OH-terminated amorphous SiO₂ (4.1 OH nm⁻²), reaction CCTBA → Co2(CO)5(C6H10)* + CO (CCTBA = dicobalt hexacarbonyl tert-butylacetylene) at a full inhibitor layer of (dimethylamino)trimethylsilane (bound by SiMe3(NMe2) + H* → SiC3H9* + C2H7N; 2.8 per nm²), 1.45 nm² supercell, gas pressure 10 Pa | transition-state theory on optB88-vdW//r²SCAN+rVV10 (remark: not checked against measurements; from a constrained structure, not a true saddle; one patch of a glass that a learned potential made; the final products' energy is unknown; the slab has a lower form; with estimated vibrations) | log10 of net reaction events per site per second at 150 °C, disregarding competing reactions -39.0 | log10 of net reaction events per site per second at 250 °C, disregarding competing reactions -31.7 | log10 of net reaction events per site per second at 350 °C, disregarding competing reactions -26.6
Si(100)-(2×1), with one Cl on each dimer atom, reaction Cl* + Hf(NEtMe)4 → NEtMe* + HfCl(NEtMe)3 (Hf(NEtMe)4 = tetrakis(ethylmethylamido)hafnium), 1.18 nm² cell, gas at 10 Pa | transition-state theory on optB88-vdW//r²SCAN+rVV10 (remark: r2SCAN+rVV10 missed its lab check on sticking probabilities; a lower path may exist; an electron probably moves on adsorption; crowded by its periodic images) | log10 of net reaction events per site per second at 150 °C, disregarding competing reactions -9.4 | log10 of net reaction events per site per second at 250 °C, disregarding competing reactions -8.5 | log10 of net reaction events per site per second at 350 °C, disregarding competing reactions -8.0 | log10 of net reaction events per site per second at 450 °C, disregarding competing reactions -7.5
clean TiN(100), reaction [C6H6N]* + GaMe3 → Me* + [C6H6N]GaMe2 (GaMe3 = trimethylgallium) at a full inhibitor layer of aniline (bound by aniline → C6H6N* + ½ H2; 4.5 per nm²), 1.78 nm² supercell, gas pressure 10 Pa | transition-state theory on optB88-vdW//r²SCAN+rVV10 (remark: not checked against measurements; a higher saddle may lie on the way; from a constrained structure, not a true saddle; with estimated vibrations) | log10 of net reaction events per site per second at 150 °C, disregarding competing reactions -26.0 | log10 of net reaction events per site per second at 250 °C, disregarding competing reactions -21.4 | log10 of net reaction events per site per second at 350 °C, disregarding competing reactions -18.3
W(110)-(2×1)-O (0.5 ML, threefold hollow sites), reaction [C2H6N]* + Ru(EtCp)2 → EtCp* + [C2H6N]Ru(EtCp) (Ru(EtCp)2 = bis(ethylcyclopentadienyl)ruthenium) at a full inhibitor layer of (dimethylamino)trimethylsilane (bound by SiMe3(NMe2) → SiC3H9* + C2H6N*; 1.2 per nm²), 1.70 nm² supercell, gas pressure 10 Pa | transition-state theory on r²SCAN+rVV10 (remark: not checked against measurements; an inhibitor lifts off the surface, over an unknown barrier; from a constrained structure, not a true saddle; the final products' energy is unknown; with estimated vibrations) | log10 of net reaction events per site per second at 150 °C, disregarding competing reactions -35.8 | log10 of net reaction events per site per second at 250 °C, disregarding competing reactions -29.2 | log10 of net reaction events per site per second at 350 °C, disregarding competing reactions -24.6
a-MoO₃ with 4.1 OH/nm² (Mo native oxide model), reaction C4H12NOSi* + H* → C4H13NOSi at a full inhibitor layer of bis(dimethylamino)dimethylsilane (bound by SiMe2(NMe2)2 + H* → SiC4H12N* + C2H7N; 2.0 per nm²), cell footprint 1.46 nm² | transition-state theory on HSE06-D3(BJ)//r²SCAN+rVV10 (remark: r2SCAN+rVV10 missed its lab check on layers' densities and losses; one patch of a glass that a learned potential made) | log10 of net reaction events per site per second at 150 °C, disregarding competing reactions -7.2 | log10 of net reaction events per site per second at 250 °C, disregarding competing reactions -3.3 | log10 of net reaction events per site per second at 350 °C, disregarding competing reactions -0.6 | log10 of net reaction events per site per second at 450 °C, disregarding competing reactions 1.3
OH-terminated amorphous HfO₂ (6.7 OH nm⁻²), reaction [C4H9S]* + LaCp3 → C5H5* + [C4H9S]La(C5H5)2* (LaCp3 = tris(cyclopentadienyl)lanthanum) at a full inhibitor layer of butanethiol (bound by BuSH + OH* → C4H9S* + H2O; 3.3 per nm²), 1.19 nm² supercell, gas pressure 10 Pa | transition-state theory on optB88-vdW//r²SCAN+rVV10 (remark: not checked against measurements; an unconfirmed saddle; in the adsorbed product the ligand only bridges to the surface; one patch of a glass that a learned potential made; the product can fall back, so it assumes a further step that takes 1 s; with estimated vibrations) | log10 of net reaction events per site per second at 150 °C, disregarding competing reactions -7.5 | log10 of net reaction events per site per second at 250 °C, disregarding competing reactions -7.9 | log10 of net reaction events per site per second at 350 °C, disregarding competing reactions -9.1
wz-CoO(0001) with 5.7 bridging OH nm⁻², as a model of the native oxide on cobalt, reaction O-[C6H11]* + MoO2Cl2 → O-MoOCl2(O[C6H11])* at a full inhibitor layer of 3-hexyne (bound by hexyne + H* → C6H11*; 2.8 per nm²), less one molecule per cell,, 1.40 nm² supercell, gas pressure 10 Pa | transition-state theory on r²SCAN+rVV10 (remark: not checked against measurements; an unconfirmed saddle; its electronic state is in doubt; other bonds change too; the product can fall back, so it assumes a further step that takes 1 s; with estimated vibrations) | log10 of net reaction events per site per second at 250 °C, disregarding competing reactions -5.8 | log10 of net reaction events per site per second at 400 °C, disregarding competing reactions -2.3 | log10 of net reaction events per site per second at 550 °C, disregarding competing reactions -2.3
bare Ru(0001), reaction CoCp2 → C10H9Co* + H* (by C-H scission; CoCp2 = bis(cyclopentadienyl)cobalt) at a full inhibitor layer of aniline (bound by aniline → C6H6N* + ½ H2; 1.9 per nm²), less one molecule per cell,, 1.57 nm² cell, gas at 10 Pa | transition-state theory on r²SCAN+rVV10 (remark: not checked against measurements; assumes that the H is carried off; with estimated vibrations) | log10 of net reaction events per site per second at 150 °C, disregarding competing reactions 4.3 | log10 of net reaction events per site per second at 250 °C, disregarding competing reactions 4.2 | log10 of net reaction events per site per second at 350 °C, disregarding competing reactions 4.2
non-crystalline TiO₂ with 4.1 OH groups per square nanometre and Mo(=NtBu)2(NMe2) grafted onto O by dimethylamine elimination between Mo(=NtBu)2(NMe2)2 and a surface O-H group, reaction Mo(NtBu)2(NMe2)* + H2 → MoH(NtBu)2* + HNMe2 (with further changes of bonds), 1.46 nm² supercell, gas pressure 10 Pa | transition-state theory on optB88-vdW//r²SCAN+rVV10 (remark: not checked against measurements; one patch of a glass that a learned potential made; other bonds change too; the precursor's own reaction is doubtful) | log10 of net reaction events per site per second at 150 °C, disregarding competing reactions -3.2 | log10 of net reaction events per site per second at 250 °C, disregarding competing reactions -2.2 | log10 of net reaction events per site per second at 350 °C, disregarding competing reactions -1.6 | log10 of net reaction events per site per second at 450 °C, disregarding competing reactions -1.1
clean Cu(111), reaction Si(OH)(OtBu)3 → Si(OtBu)3* + OH* (Si(OH)(OtBu)3 = tris(tert-butoxy)(hydroxy)silane), 1.48 nm² supercell, gas pressure 10 Pa | transition-state theory on optB88-vdW//r²SCAN+rVV10 (remark: r2SCAN+rVV10 missed its lab check on sticking probabilities; the product can fall back, so it assumes a further step that takes 1 s; with estimated vibrations) | log10 of net reaction events per site per second at 150 °C, disregarding competing reactions -14.5 | log10 of net reaction events per site per second at 250 °C, disregarding competing reactions -14.6 | log10 of net reaction events per site per second at 350 °C, disregarding competing reactions -14.8 | log10 of net reaction events per site per second at 450 °C, disregarding competing reactions -14.9
clean Co(0001), reaction Hf(NMe2)4 → Hf(NMe2)3* + NMe2* (Hf(NMe2)4 = tetrakis(dimethylamido)hafnium) at a full inhibitor layer of butanal (bound by butanal → C4H7O* + ½ H2; 6.1 per nm²), less one molecule per cell,, 1.47 nm² supercell, gas pressure 10 Pa | transition-state theory on optB88-vdW//r²SCAN+rVV10 (remark: not checked against measurements; a structure isn't fully relaxed; from a constrained structure, not a true saddle; the final products' energy is unknown; the reference layer relaxed to a lower form; with estimated vibrations) | log10 of net reaction events per site per second at 150 °C, disregarding competing reactions -42.2 | log10 of net reaction events per site per second at 250 °C, disregarding competing reactions -35.1 | log10 of net reaction events per site per second at 350 °C, disregarding competing reactions -30.3
bare cubic TaN(100), distorted, reaction [C6H6N]* + Hf(NMe2)4 → NMe2* + [C6H6N]Hf(NMe2)3* (Hf(NMe2)4 = tetrakis(dimethylamido)hafnium) at a full inhibitor layer of aniline (bound by aniline → C6H6N* + ½ H2; 3.9 per nm²), less one molecule per cell,, 1.54 nm² cell, gas at 10 Pa | transition-state theory on rev-vdW-DF2//r²SCAN+rVV10 (remark: not checked against measurements; an upper limit; from a constrained structure, not a true saddle; its electronic state is in doubt; the final products' energy is unknown; the ideal slab's distortion is peculiar to this cell; the true top may be higher; with estimated vibrations) | log10 of net reaction events per site per second at 150 °C, disregarding competing reactions -33.2 | log10 of net reaction events per site per second at 250 °C, disregarding competing reactions -28.6 | log10 of net reaction events per site per second at 350 °C, disregarding competing reactions -25.3
Mo(110)-(2×1)-O (0.5 ML, threefold hollow sites), reaction Hf(NMe2)4 → HfC6H18N3* + C2H6N* (Hf(NMe2)4 = tetrakis(dimethylamido)hafnium) at a full inhibitor layer of butanethiol (bound by BuSH → C4H9S* + ½ H2; 5.0 per nm²), less one molecule per cell,, 1.82 nm² supercell, gas pressure 10 Pa | transition-state theory on optB88-vdW//r²SCAN+rVV10 (remark: not checked against measurements; from a constrained structure, not a true saddle; the final products' energy is unknown; the inhibitors move aside, over an unknown barrier; the reference layer relaxed to a lower form; with estimated vibrations) | log10 of net reaction events per site per second at 150 °C, disregarding competing reactions -33.6 | log10 of net reaction events per site per second at 250 °C, disregarding competing reactions -28.7 | log10 of net reaction events per site per second at 350 °C, disregarding competing reactions -25.2
OH-terminated amorphous Ta₂O₅ (4.7 OH nm⁻²), reaction Ru(PhEt)(Et-chd) → RuC8H12* + C8H10* (and then C8H10 leaves to the gas; Ru(PhEt)(Et-chd) = (1-ethyl-1,4-cyclohexadiene)(ethylbenzene)ruthenium), 1.27 nm² supercell, gas pressure 10 Pa | transition-state theory on r²SCAN+rVV10 (remark: this method missed its lab check on sticking probabilities; a lower path may exist; an upper limit; crowded by its periodic images; one patch of a glass that a learned potential made; the saddle may be that of another motion; the slab has a lower form) | log10 of net reaction events per site per second at 150 °C, disregarding competing reactions -7.1 | log10 of net reaction events per site per second at 250 °C, disregarding competing reactions -4.6 | log10 of net reaction events per site per second at 350 °C, disregarding competing reactions -4.0 | log10 of net reaction events per site per second at 450 °C, disregarding competing reactions -3.6
Si₀.₅Ge₀.₅(100)-(2×1) with the dangling bond of each dimer atom saturated by one Cl, reaction Si3H8 → SiH(SiH3)2* + H*, 1.22 nm² supercell, gas pressure 10 Pa | transition-state theory on optB88-vdW//r²SCAN+rVV10 (remark: r2SCAN+rVV10 missed its lab check on sticking probabilities; one random arrangement of the alloy; the product can fall back, so it assumes a further step that takes 1 s; with estimated vibrations) | log10 of net reaction events per site per second at 150 °C, disregarding competing reactions -15.5 | log10 of net reaction events per site per second at 250 °C, disregarding competing reactions -15.0 | log10 of net reaction events per site per second at 350 °C, disregarding competing reactions -14.9 | log10 of net reaction events per site per second at 450 °C, disregarding competing reactions -14.8
W native oxide, modeled as a-WO₃ with 4.1 OH/nm², reaction MoCl5 → MoCl4* + Cl* at a full inhibitor layer of acetic acid (bound by AcOH + OH* → C2H3O2* + H2O; 3.4 per nm²), 1.46 nm² supercell, gas pressure 10 Pa | transition-state theory on HSE06-D3(BJ)//r²SCAN+rVV10 (remark: not checked against measurements; one patch of a glass that a learned potential made; the product can fall back, so it assumes a further step that takes 1 s; with estimated vibrations) | log10 of net reaction events per site per second at 250 °C, disregarding competing reactions 0.6 | log10 of net reaction events per site per second at 400 °C, disregarding competing reactions -2.5 | log10 of net reaction events per site per second at 550 °C, disregarding competing reactions -4.5
amorphous Si₃N₄ surface with 4.3 NH₂ nm⁻² and 4.3 NH nm⁻², reaction C4H11O3Si* + H2 → Si(nBu)(OH)3 + H* at a full inhibitor layer of butyltrihydroxysilane (bound by Si(nBu)(OH)3 + NH2* → SiC4H11O3* + NH3; 3.4 per nm²), 1.16 nm² supercell, gas pressure 10 Pa | transition-state theory on r²SCAN+rVV10 (remark: this method missed its lab check on layers' densities and losses; its edge-sharing tetrahedra may be unusually reactive; one patch of a glass that a learned potential made; the slab has a lower form) | log10 of net reaction events per site per second at 150 °C, disregarding competing reactions -31.7 | log10 of net reaction events per site per second at 250 °C, disregarding competing reactions -25.2 | log10 of net reaction events per site per second at 350 °C, disregarding competing reactions -20.8 | log10 of net reaction events per site per second at 450 °C, disregarding competing reactions -17.6
hydroxylated rutile SnO₂(110) with terminal and bridging OH at 4.7 and 4.7 per nm² respectively, reaction O-H* + MoCl5 → O-MoCl4* + HCl, 1.29 nm² supercell, gas pressure 10 Pa | transition-state theory on r²SCAN+rVV10 (remark: this method missed its lab check on sticking probabilities; includes a surface proton's move; other bonds change too; sensitive to the slab's thickness; the saddle may be that of another motion) | log10 of net reaction events per site per second at 150 °C, disregarding competing reactions 3.8 | log10 of net reaction events per site per second at 250 °C, disregarding competing reactions 4.1 | log10 of net reaction events per site per second at 350 °C, disregarding competing reactions 4.1 | log10 of net reaction events per site per second at 450 °C, disregarding competing reactions 4.1